Calculated properties

cubic Y2O3 [Ia-3], Ca on Y's site next to F on O's site, charge -1, spin 1/2, on the Y site with 6 O at a mean 2.28 Å, about C1 symmetry, nucleus: Ca with 5 O at 2.27 to 2.38 Å and 1 F at 2.30 Å, part of the defect, 4.24 Å from the atom with the most spin by DD-PBE0 on HSE06 geometries (remark: the isotropic part lacks core polarization) -> isotropic ⁴³Ca hyperfine coupling a -1.81 MHz, anisotropic ⁴³Ca hyperfine constant b (A∥ = a + 2b) -0.09 MHz